Computed values

## H7K2Mo [C2/c, no. 15]
DFT-HSE06 results
calculated direct band gap: 3.29 eV

## Rb3PO4·7H2O [P21]
DFT-r2SCAN results
calculated direct band gap: 4.95 eV

## La4O24Te3Ti5 [P1, no. 1]
DFT-HSE06 results
calculated direct band gap: 3.32 eV
calculated Eg^SOC: 3.26 eV
calculated lowest direct energy gap with spin–orbit effects: 3.32 eV

## Eu2HN [R-3m, no. 166]
DFT-HSE06 results
calculated direct band gap: 0.81 eV

## F5NaS [Pnma, no. 62]
DFT-HSE06 results
calculated direct band gap: 7.06 eV
calculated Eg^SOC: 7.05 eV

## Cd2InLiS4 [I-42m, no. 121]
DFT-r2SCAN results
calculated direct band gap: 2.15 eV

## RbSn [I4_1/acd, no. 142]
DFT-HSE06 results
calculated direct band gap: 1.32 eV
calculated Eg^SOC: 1.23 eV
calculated lowest direct energy gap with spin–orbit effects: 1.30 eV

## CdCsHSe2 [Cmme, no. 67]
DFT-HSE06 results
calculated direct band gap: 3.02 eV
calculated Eg^SOC: 2.91 eV

## CoCs2F4 [I4/mmm, no. 139]
DFT-HSE06 results
calculated direct band gap: 5.09 eV

## H4LiN2Rb [Pnma, no. 62]
DFT-HSE06 results
calculated direct band gap: 4.11 eV
calculated Eg^SOC: 4.11 eV

## BaTb2Te4 [Pnma, no. 62]
DFT-HSE06 results
remark: 4f levels left out
calculated direct band gap: 1.34 eV
calculated Eg^SOC: 1.12 eV
calculated lowest direct energy gap with spin–orbit effects: 1.12 eV

## HgScCl3 [R-3]
DFT-HSE06 results
calculated direct band gap: 1.95 eV
calculated Eg^SOC: 1.48 eV
calculated lowest direct energy gap with spin–orbit effects: 1.96 eV